Calculated properties

Ta dissolved interstitially in a-SiCN:H with 39% H, in the +3 charge state, mean over the most stable site of each cell by r2SCAN (remark: this method missed its lab check; the glass is a bond-switching model; an electronic state is unsure) → first-neighbour distance of the Ta atom 1.86 angstrom